Al$_2$SeSn (space group I$\bar{4}$2d, tetragonal), +3% biaxial strain in (110), no Poisson relaxation | HSE06 hybrid DFT | calculated band gap: 1.17 eV
AgAu (space group P4/nmm, tetragonal) | r²SCAN-L | density of states within about 0.2 eV of the Fermi level: 0.289 states/eV per atom
Ba$_2$SnZn (space group Fm$\bar{3}$m, cubic) | DFT (PBEsol) | volume: 34.8 Å³ per atom
AlGaPd$_2$ (space group P4/mmm, tetragonal) | DFT (PBEsol) | density of states within about 0.4 eV of the Fermi level: 0.332 states/eV per atom | highest zone-centre vibration of the computed cell: 271.9 cm⁻¹
CaIrSi$_3$ (space group I4mm, tetragonal) | vdW-DF-cx | density of states within about 0.2 eV of the Fermi level: 0.378 states/eV per atom
C$_2$Ge$_3$Sn (space group P3m1, trigonal), +1.6% biaxial strain in (0001), no Poisson relaxation | DFT (PBEsol) (remark: without LO-TO splitting) | top optical phonon: 631 cm⁻¹
RbZn4P2Bi (space group R-3m), on the lattice of RbCd4P2Bi | PET-MAD-S 1.6 (machine-learned potential) | lowest optical phonon at the zone centre (negative if imaginary): 12.58 cm⁻¹
AgMnO$_2$ (space group C2/m, monoclinic), biaxially strained by +1% in the (100) plane | mBEEF (remark: not the ground state) | net moment: 1.00 μB per atom